DFT results

r2SCAN ΔSCF on r2SCAN+rVV10 geometries gives a C atom (bonded to N and 2 C; one of 2 alike) of intact adsorbed benzotriazole on fluorinated m-HfO2(-111) at a coverage of 18.3 F atoms nm⁻² (adsorbed at a surface density of 0.76 × 10¹⁴ per cm²) (remark: its lab check passed, but had no case like this; the surface is metastable, as it has a lower form; a bond of the surface opens) a C 1s binding energy (referenced to the vacuum level of the adsorbate-free surface, calibrated to one measured line) of 292.74 eV.